1. Nb2Mn3Ni (space group P63/mmc), (10-10) surface, ending in Mn over 2 Nb: r²SCAN local moment on the manganese atoms nearest the surface 3.98 μ_B, local moment on the nickel atoms nearest the surface 0.74 μ_B
2. Sc4Co7Ge6 (space group Im-3m), (100) surface, terminated by half a layer of Sc4Co2 over Ge: r²SCAN local moment on the cobalt atoms nearest the surface 1.68 μ_B